{"formula": "SnS2", "sg": "P-3m1", "case": "1T polytype, shear on the (0001) plane along [2-1-10], all other stress components relaxed", "xc": "r2SCAN+rVV10", "remark": "the indices depend on the axes' setting, which may be turned 180° about c from the usual one", "shortest Sn-S distance (among the unstrained crystal's neighbours, at the highest stress) [Å]": 2.57, "longest Sn-S distance (among the unstrained crystal's neighbours, at the highest stress) [Å]": 2.58}